First-principles data

We ran HSE06 hybrid DFT on Cs2SeCl4Br2 (I4/mmm) and found that its computed minimum direct band gap is 3.347 eV, its hole effective mass mh* harmonically averaged over directions is 1.833 m0, its G_Hill is 5.09 GPa, its Hill Young's modulus EH is 12.84 GPa, its C11 is 17.18 GPa and its C12 is 4.78 GPa.
We ran evGW@r2SCAN on CuAlSnTe4 (I-4) and found that its computed minimum direct band gap is 1.414 eV.
When LiMgBN2 (I-4m2) is calculated with GW (G₀W₀@r2SCAN), the computed minimum direct band gap is 5.572 eV.
We ran HSE06 hybrid DFT on AlB3N4 (P-43m) (at 8 GPa) and found that its computed minimum direct band gap is 5.057 eV.
When MgAg2GeSe4 (I-4) is calculated with B1WC, the computed minimum direct band gap is 1.520 eV.
We ran HSE06 hybrid DFT on InAl3As2SbP (Pm) and found that its computed minimum direct band gap is 1.242 eV and its hole effective mass mh* harmonically averaged over directions is 0.215 m0.
We ran GW (G₀W₀@HSE06) on tetragonal germania (+2% uniaxial strain along [001], other dimensions held) and found that its computed minimum direct band gap is 4.295 eV. As measured, unstrained GeO2 (rutile, P42/mnm) has a band gap of 4.68 eV.
We ran HSE06 hybrid DFT on CsK2InCl6 (R3) (-2% biaxial strain in the (0001) plane) and found that its computed minimum direct band gap is 5.388 eV.
When InGaMgO4 (Imma) is calculated with HSE06 hybrid DFT, the computed minimum direct band gap is 3.913 eV and the hole effective mass mh* harmonically averaged over directions is 1.323 m0.
When HfPt2S4Se2 (P-3m1) is calculated with HSE12s, the computed minimum direct band gap is 1.745 eV.
We ran Hartree-Fock on In2AlGaAs2Sb2 (Pm) (+1.5% biaxial strain in the (001) plane) and found that its computed minimum direct band gap is 5.657 eV.
We ran r2SCAN meta-GGA on ScIn2AlN4 (Amm2) (at 15 GPa) and found that its computed minimum direct band gap is 2.032 eV.